## an O vacancy near the interface of orthorhombic Hf0.5Zr0.5O2(100) on amorphous SiO2, 5.7 Å into the orthorhombic Hf0.5Zr0.5O2 from interface 2, at a site bonded to 2 Hf + 1 Zr
hybrid DFT (HSE06) results
remark: one site in one model; a metastable level; this method missed its lab check
vertical level above valence band of orthorhombic Hf0.5Zr0.5O2 (charge -1 to -2): 5.68 eV
relaxation energy after the vertical transition (charge -1 to -2): 0.75 eV
vertical level above valence band of orthorhombic Hf0.5Zr0.5O2 (charge -2 to -1): 4.15 eV
relaxation energy after the vertical transition (charge -2 to -1): 0.79 eV
mass-weighted displacement ΔQ between the charge states (-1/-2): 2.8 amu^½ Å

## amorphous HfO2 with 6.7 OH/nm², reaction [C4H9S]* + Hf(MeCp)2Me2 → Me* + [C4H9S]Hf(MeCp)2Me (Hf(MeCp)2Me2 = dimethylbis(methylcyclopentadienyl)hafnium) at a full inhibitor layer of butanethiol (bound by BuSH + OH* → C4H9S* + H2O; 3.3 per nm²), 1.19 nm² cell
optB88-vdW//r²SCAN+rVV10 results
remark: not checked against measurements; one patch of a glass that a learned potential made; the separated products may be too high
reaction energy (from the separated reactants to the separated products): 0.51 eV

## dehydrated amorphous SiO2 with strained, exposed Si sites and 1.4 free OH/nm², C atom (in C5HF6O2; bonded to O and 2 C; one of 2 alike) of reacted hexafluoroacetylacetone (enol) (split into C5HF6O2 (on Si) and H (on O)), coverage 0.69 per nm²
PBEsol ΔSCF on r²SCAN+rVV10 geometries results
remark: its lab check passed, but had no case like this; one small patch, and a learned potential made the glass; the surface is metastable, as it has a lower form; other products may be lower
core-level C 1s binding energy (from the vacuum level of the adsorbate-free surface, calibrated to one measured line): 293.65 eV

## amorphous In-Ga-Zn oxide (In:Ga:Zn = 1:1:2), O atom (bonded to 2 Ga and 1 Zn; 3.57 Å from the defect) at interstitial H (charge +1; as a hydroxyl; nearest metals Zn at 2.3 Å, Zn at 2.5 Å, Ga at 2.5 Å, In at 2.9 Å and Ga at 3.0 Å)
DFT (r2SCAN) results
remark: not checked against measurements; a learned potential made the glass; without the cell's charged background, about 0.2 eV higher per unit of positive charge; with the core hole its sign may differ
initial-state O 1s binding-energy shift (relative to its element's mean in the defect-free film): -0.05 eV
initial-state O 1s binding-energy shift (relative to the same atom without the defect): 0.02 eV